## Si(111), with one H on each top Si atom, etch step (*Si)SiHF2 + H2O(g) → *SiH + SiHF2(OH)(g) (H2O breaking the last Si-Si back bond), 1.15 nm² cell
r2SCAN+rVV10 results
Δμ_⊥ per cell (initial surface → TS, outward positive): 0.33 e Å
transition-state Hirshfeld charge of the reacting oxygen atom: -0.13 e
transition-state Hirshfeld charge of the reacting hydrogen atom: 0.09 e
change in supercell dipole along the outward surface normal, from the pre-reaction surface to the post-reaction surface free of gaseous products: 0.16 e Å